Simulation summary

[r²SCAN+D3(BJ)] Pt2TiS6 (space group R-3, No. 148): formation energy = -0.79 eV/atom
[r²SCAN+rVV10] MoWCo8Pt2 (space group P-4m2), 1 + 1 superlattice (remark: doubtful: it includes the strain energy of another functional's geometry): formation energy = -0.02 eV/atom
[HSE] Zr2NbVC2N2 (space group Pmm2), 1 + 1 superlattice: formation energy = -1.04 eV/atom
[r²SCAN] SnHfTe4 (space group P3m1, No. 156), superlattice with a 1 + 1 repeat: formation energy = -0.56 eV/atom
[DFT-LDA] Pt2FeV (space group P4/mmm, No. 123) (remark: doubtful): formation energy = -0.41 eV/atom
[GGA-PBEsol] Rh2MoTa (space group P4/mmm, No. 123), superlattice with a 3 + 3 repeat: formation energy = -0.32 eV/atom
[PET-OMat-S (machine-learned potential)] ordered Mo3Mg0.5Cd0.5 (space group P-4m2, No. 115), superlattice with a 2 + 2 repeat: formation energy = 0.36 eV/atom
[HSE] Sc2AsS (space group R-3m, No. 166): formation energy = -1.84 eV/atom
[GGA-PBEsol] ordered ZrNbAl0.5Ga0.5 (space group P4/nmm, No. 129), superlattice with a 2 + 2 repeat: formation energy = -0.37 eV/atom
[GGA-PBEsol] Cr2WReTa4 (space group Pmm2, No. 25): formation energy = -0.13 eV/atom
[r²SCAN] Pd3Cu2Sb (space group Cmmm): formation energy = -0.24 eV/atom
[GGA-PBEsol] Mg2YLuAu4Zn4 (space group P2/m), 1 + 1 superlattice: formation energy = -0.56 eV/atom
[RPA@r²SCAN] FeKO3 (space group Pm-3m, No. 221): formation energy = -1.23 eV/atom
[PET-OMAD-S (machine-learned potential)] GaAlZnV (space group Pmm2, No. 25), superlattice with a 2 + 2 repeat: formation energy = -0.17 eV/atom
[DFT-LDA] Ti6HfAl (space group P-6m2), 1 + 1 superlattice (remark: doubtful: it includes the strain energy of another functional's geometry): formation energy = -0.05 eV/atom
[PET-OMat-S (machine-learned potential)] PdNi2Ta (space group Pmmn, No. 59): formation energy = -0.35 eV/atom
[PET-MAD-S 1.6 (machine-learned potential)] La2AuZnSiGe (space group P3m1), 2 + 2 superlattice: formation energy = -0.85 eV/atom
[MACE-MPA-0 (machine-learned potential)] Bi2CoLa (space group P4/nmm, No. 129): formation energy = -0.44 eV/atom
[GGA-PBEsol] NiCo2Fe2Ir (space group P2, No. 3), superlattice with a 1 + 1 repeat: formation energy = 0.02 eV/atom
[r²SCAN] Ga2ZnCuZr4 (space group R-3m, No. 166): formation energy = -0.40 eV/atom
[HSE] ordered Fe2In0.5Ga0.5 (space group P-3m1, No. 164), superlattice with a 2 + 2 repeat (remark: doubtful: it includes the strain energy of another functional's geometry): formation energy = 0.06 eV/atom
[GGA-PBEsol] RhIrMoTa (space group Pmmm, No. 47): formation energy = -0.42 eV/atom
[DFT-LDA] AgKBr2 (space group Pmmn, No. 59), superlattice with a 2 + 2 repeat: formation energy = -1.26 eV/atom
[GGA-PBEsol] Pb2AgCuNi4 (space group P21/m, No. 11), superlattice with a 2 + 2 repeat: formation energy = 0.15 eV/atom